DFT results

[r²SCAN] PbU2O7 [R-3m, no. 166]: E_f = -2.9 eV/atom
[r²SCAN] Mg2Ni2Al [I4/mmm, no. 139]: E_f = -0.3 eV/atom
[r²SCAN] AcZnSi [I4_1md, no. 109]: E_f = -0.6 eV/atom
[r²SCAN] LaThNi2Cu2 [Imm2, no. 44]: E_f = -0.2 eV/atom
[r²SCAN] YPdCu4 [F-43m]: E_f = -0.3 eV/atom
[r²SCAN+rVV10] ScPd2Tl [Fm-3m, no. 225]: E_f = -0.7 eV/atom
[r²SCAN] SrPr3Ni4 [P2_1/m, no. 11]: E_f = -0.2 eV/atom
[vdW-DF-cx] antifluorite K2PtCl6: E_f = -1.4 eV/atom [experiment: formation enthalpy -299.5 kcal/mol, or -1.443 eV/atom (298 K)]